Simulation summary

Q: What does r²SCAN, for the best-conducting or the mean polarisation give for TiTa5C4 in C2/m (remark: above a zero of ε1 at 1.12 eV that is too damped to count)?
A: The lowest plasmon energy for the most conductive or the average polarisation is 23.20 eV.

Task: estimate the r2SCAN result for the (112) surface of TiGe4O10 in P-1.
Answer: surface energy σ 0.9 J m⁻²

Q: What does r2SCAN give for RuNbO4 in I4_1md, no. 109?
A: The volume-normalized absorption cross-section of a small spherical particle in water, averaged over λ = 400–700 nm is 8.1 μm² per μm³.

Q: What does Boltzmann equation in r²SCAN give for ZnGaAlO4 in Imma, no. 74?
A: The coherence fraction κ_C/(κ_P + κ_C) at 300 K from r2SCAN BTE calculations is 1.86 %, the r2SCAN Boltzmann-transport lattice thermal conductivity anisotropy (highest/lowest direction) at 300 K is 1.06, the 300 K lattice thermal conductivity (LTC) in the lowest-κ direction from r2SCAN Boltzmann transport calculations is 23.05 W m⁻¹ K⁻¹, the mean ratio of phonon line width to phonon frequency at 300 K (DFT-BTE, r2SCAN) is 1.22 % and the isotropic average of the lattice thermal conductivity tensor at 300 K (Boltzmann transport, r2SCAN meta-GGA) is 23.77 W m⁻¹ K⁻¹.

Task: estimate the Boltzmann equation in r²SCAN result for BiGaTeO6 in P312, no. 149.
Answer: coherence fraction κ_C/(κ_P + κ_C) at 300 K from r2SCAN BTE calculations 4.51 %, r2SCAN Boltzmann-transport lattice thermal conductivity anisotropy (highest/lowest direction) at 300 K 1.26, 300 K lattice thermal conductivity (LTC) in the lowest-κ direction from r2SCAN Boltzmann transport calculations 4.69 W m⁻¹ K⁻¹, mean ratio of phonon line width to phonon frequency at 300 K (DFT-BTE, r2SCAN) 1.65 % and Tr(κ_L)/3 (r2SCAN, T = 300 K) 5.5 W m⁻¹ K⁻¹

Task: estimate the PBEsol result for PrRu3B2 in P6/mmm, no. 191.
Answer: ρ(300 K) for 8 nm × 8 nm wire 28.1 μΩ-cm

Task: estimate the r²SCANh, of the electrons alone, at long wavelengths result for RbTbO2 in R-3m.
Answer: birefringence δ 0.103 and n 1.837

Q: What does HSE06 give for AgMgGaTe3 in C2221?
A: The computed minimum direct energy gap is 1.78 eV.